Computed values

At the r²SCAN level, CaNb(BO3)2 (R-3) shows a B/G ratio of 2.50, a longitudinal speed of sound of 7.18 km/s, a transverse acoustic velocity of 3.66 km/s, a mean sound speed of 4.11 km/s, a θD of 548 K and a minimum phonon thermal conductivity of 1.6 W m-1 K-1.
According to r²SCAN, TiGeO4 (Cmmm) has a B/G ratio of 1.80, a longitudinal speed of sound of 9.01 km/s, a transverse acoustic velocity of 5.09 km/s, a mean sound speed of 5.66 km/s, a θD of 785 K and a minimum phonon thermal conductivity of 2.3 W m-1 K-1.
At the r²SCAN level, ZnV2Ti2 (I4/mmm) (remark: metallic, and in good metals electrons carry most of the heat) shows a B/G ratio of 2.23, a longitudinal speed of sound of 5.52 km/s, a transverse acoustic velocity of 2.93 km/s, a mean sound speed of 3.27 km/s, a θD of 394 K and a minimum phonon thermal conductivity of 1.0 W m-1 K-1.
At the r2SCAN+rVV10 level, C14H9Cu2N5S2 (P2_1) shows a B/G ratio of 2.56, a longitudinal speed of sound of 4.08 km/s, a transverse acoustic velocity of 2.06 km/s, a mean sound speed of 2.31 km/s, a θD of 312 K and a minimum phonon thermal conductivity of 0.94 W m-1 K-1.
According to r²SCAN, Ga2AgPtSr (P4/nmm) (remark: metallic, and in good metals electrons carry most of the heat) has a B/G ratio of 3.83, a longitudinal speed of sound of 3.63 km/s, a transverse acoustic velocity of 1.60 km/s, a mean sound speed of 1.80 km/s, a θD of 195 K and a minimum phonon thermal conductivity of 0.50 W m-1 K-1.
According to r²SCAN, Pd8NiCa3 (R-3m) (remark: metallic, and in good metals electrons carry most of the heat) has a B/G ratio of 2.44, a longitudinal speed of sound of 4.69 km/s, a transverse acoustic velocity of 2.42 km/s, a mean sound speed of 2.71 km/s, a θD of 308 K and a minimum phonon thermal conductivity of 0.78 W m-1 K-1.
According to r²SCAN, CdO (P6_3/mmc) has a B/G ratio of 4.78, a longitudinal speed of sound of 4.70 km/s, a transverse acoustic velocity of 1.90 km/s, a mean sound speed of 2.15 km/s, a θD of 258 K and a minimum phonon thermal conductivity of 0.77 W m-1 K-1. When CdO (cubic, Fm-3m) is measured, the Debye temperature is 415 K.
According to r2SCAN+rVV10, C6H16N2O7P2Zn (P-1) has a B/G ratio of 1.99, a longitudinal speed of sound of 4.88 km/s, a transverse acoustic velocity of 2.68 km/s, a mean sound speed of 2.99 km/s, a θD of 440 K and a minimum phonon thermal conductivity of 1.4 W m-1 K-1.
According to r²SCAN, AgCu4Sc5 (P4/mmm) (remark: metallic, and in good metals electrons carry most of the heat) has a B/G ratio of 2.21, a longitudinal speed of sound of 5.22 km/s, a transverse acoustic velocity of 2.77 km/s, a mean sound speed of 3.10 km/s, a θD of 355 K and a minimum phonon thermal conductivity of 0.89 W m-1 K-1.
At the r²SCAN level, SrBiCuS3 (Pnma) shows a B/G ratio of 1.80, a longitudinal speed of sound of 4.01 km/s, a transverse acoustic velocity of 2.26 km/s, a mean sound speed of 2.52 km/s, a θD of 266 K and a minimum phonon thermal conductivity of 0.60 W m-1 K-1.
According to r²SCAN, NbTa4Zr (P-3m1) (remark: metallic, and in good metals electrons carry most of the heat) has a B/G ratio of 3.45, a longitudinal speed of sound of 4.23 km/s, a transverse acoustic velocity of 1.93 km/s, a mean sound speed of 2.18 km/s, a θD of 244 K and a minimum phonon thermal conductivity of 0.64 W m-1 K-1.
At the r²SCAN level, BeGeAs2 (I-42d) shows a B/G ratio of 1.32, a longitudinal speed of sound of 5.64 km/s, a transverse acoustic velocity of 3.47 km/s, a mean sound speed of 3.82 km/s, a θD of 421 K and a minimum phonon thermal conductivity of 0.96 W m-1 K-1.
At the r2SCAN+rVV10 level, InTeF (P2_1/m) shows a B/G ratio of 3.61, a longitudinal speed of sound of 2.43 km/s, a transverse acoustic velocity of 1.09 km/s, a mean sound speed of 1.23 km/s, a θD of 126 K and a minimum phonon thermal conductivity of 0.30 W m-1 K-1.
At the r²SCAN level, AuCuCa3 (C2/m) (remark: metallic, and in good metals electrons carry most of the heat) shows a B/G ratio of 2.82, a longitudinal speed of sound of 3.31 km/s, a transverse acoustic velocity of 1.62 km/s, a mean sound speed of 1.82 km/s, a θD of 180 K and a minimum phonon thermal conductivity of 0.40 W m-1 K-1.
At the r2SCAN+U level, WTiMnO6 (P-31c) shows a B/G ratio of 2.05, a longitudinal speed of sound of 5.96 km/s, a transverse acoustic velocity of 3.24 km/s, a mean sound speed of 3.61 km/s, a θD of 478 K and a minimum phonon thermal conductivity of 1.4 W m-1 K-1.
At the r²SCAN level, CaZr4N5 (Immm) (remark: metallic, and in good metals electrons carry most of the heat) shows a B/G ratio of 1.43, a longitudinal speed of sound of 8.34 km/s, a transverse acoustic velocity of 5.02 km/s, a mean sound speed of 5.55 km/s, a θD of 714 K and a minimum phonon thermal conductivity of 1.9 W m-1 K-1.